DFT results

Formula	Space group	System	Theory	Remark	Diffusion activation energy Q of Re along [010] for net transport, not tracer diffusion, at 300 °C [eV]	log10 of the mass-transport (non-tracer) diffusion coefficient of Re along the b axis in cm²/s at 100 °C	log10 of the mass-transport (non-tracer) diffusion coefficient of Re along the b axis in cm²/s at 300 °C	log10 of the mass-transport (non-tracer) diffusion coefficient of Re along the b axis in cm²/s at 400 °C	pre-exponential factor of the net-transport (non-tracer) diffusion coefficient of Re along the b axis [cm²/s]	Va of D_Re parallel to the b-axis (net-transport diffusivity, not tracer) [atomic volumes]
Al6Re	Cmcm	Re excess of 0.2 at.%	r2SCAN + transition-state theory with r2SCAN vibrations	this method missed its lab check on diffusion in compounds; a lower path may exist	2.52	-36.4	-24.5	-21.2	0.004	-0.22